Computed values

Compound; Space group; Case; Functional; Remark; Bulk modulus [GPa]
BaSrCdLaTe4; Imma; Imma order with 100% unlike pairs; SevenNet-0 (machine-learned potential); -; 34
Pt2Zn4GaSi; P-62m; -; PET-MAD-S 1.6 (machine-learned potential); -; 124
cubic V₄N; No. 221; -; SevenNet-0 (machine-learned potential); -; 323
trigonal BeZn₅Se₂Te₄; No. 156; -; PET-MAD-S 1.6 (machine-learned potential); -; 52
Mn2Fe3Pt5; P4/mmm; on the lattice of Mn2Fe3Ni5; DFT-PBEsol; doubtful; 527
rhombohedral AgAu₃Ga₄O₈; No. 166; -; MACE-MPA-0 (machine-learned potential); -; 128
monoclinic Na₂SiN₂; No. 12; -; DFT-PBEsol; -; 41
CuMgAlSe3; Cm; -; SevenNet-l3i5 (machine-learned potential); -; 56
monoclinic KRb₅Cu₂Br₄; No. 12; -; DFT-r2SCAN; -; 12
rhombohedral Co₃Ge₂S₂; No. 166; -; PET-OMat-S (machine-learned potential); -; 108
Ac2SeTeF2; P-3m1; -; SevenNet-l3i5 (machine-learned potential); -; 54
hexagonal TiWIr₆; No. 187; -; DFT-r2SCAN; -; 350
tetragonal LiLuCl₄; No. 88; -; PET-MAD-S 1.6 (machine-learned potential); -; 42
triclinic C₂₀H₈Cl₂Mn₂O₈S₂; No. 2; -; rVV10; -; 13
tetragonal FeCo₂Ni; No. 123; -; DFT-PBEsol; -; 230
Y3RhPd2Ga3; P-62m; -; PET-OMAD-S (machine-learned potential); -; 99
Pt3Cu3Ga2; Pmmm; -; DFT-r2SCAN; -; 194
HfPt3; Pm-3m; on the lattice of CrPt3; DFT-HSE06; -; 365
trigonal Ba₃La₆CoNi₂; No. 162; -; MACE-MPA-0 (machine-learned potential); -; 18
Na3Sr3Sb2Bi; P-62m; -; DFT-r2SCAN; -; 31
monoclinic Cd₃Hg₄SSe₆; No. 8; -; PET-MAD-S 1.6 (machine-learned potential); -; 48
trigonal Nb₃CrAl₂C₂; No. 156; -; DFT-r2SCAN; -; 187
tetragonal Hf₅Zn₂Al; No. 139; lattice fixed to that of Ti₅Zn₂Al; DFT-r2SCAN; -; 211
orthorhombic Rb₂PbTe₂; No. 72; -; PET-OMat-S (machine-learned potential); -; 13